{"compound": "Al4B2P5N", "space_group": "P1", "method": "PBEsol+D3", "remark": "doubtful: it includes the strain energy of another functional's geometry", "ΔE_mix vs. P31m Al₆P₅N and P31m B₆P₅N [meV atom⁻¹]": 75.71}